GGA-PBEsol predicts that BaSrSbF [P4/nmm] has an elastic Debye temperature of 168.6 K.

GGA-PBEsol gives CaMgS2 [P4/mmm] an elastic Debye temperature of 502.8 K.

GGA-PBEsol gives AgHgPS4 [Pc] an elastic Debye temperature of 219.5 K.

GGA-PBEsol predicts that Sr2ZnO2ClBr [I4mm] has an elastic Debye temperature of 311.0 K.

GGA-PBEsol predicts that Sc3CuO6 [P-1] has an elastic Debye temperature of 636.9 K.

GGA-PBEsol predicts that Ca3BSbO3 [P63/mmc] has an elastic Debye temperature of 445.2 K.

LDA gives CsLi3Br4 [Pm-3m] an elastic Debye temperature of 182.5 K.

PET-MAD-S 1.6 (machine-learned potential) predicts that GaAl2P3 [Imm2] has an elastic Debye temperature of 489.4 K.

PET-OMat-S (machine-learned potential) predicts that ZrCu2Ni2Ga [Imm2] has an elastic Debye temperature of 360.6 K.

GGA-PBEsol predicts that Ti3HfC3N [Amm2] has an elastic Debye temperature of 786.2 K.

HSE gives NaInSnF6 [P312] an elastic Debye temperature of 179.6 K.

WC gives CsSn2F5 [I4/mmm] an elastic Debye temperature of 223.1 K.